{"compound": "gaseous B(OMe)3", "system": "name: trimethoxyborane", "method": "G0W0@ωB97X-D3(BJ)//ωB97X-D3(BJ)", "remark": "not checked against measurements", "electron binding energy of occupied level 11, numbered downward from the highest with degenerate levels taken together [eV]": 22.7, "electron binding energy of occupied level 12, numbered downward from the highest with degenerate levels taken together [eV]": 31.3, "electron binding energy of occupied level 13, numbered downward from the highest with degenerate levels taken together [eV]": 32.5}